DFT results

## AlGaInSb₃ [Cc, monoclinic]
r2SCAN+D4 results
calculated minimum direct energy gap: 0.815 eV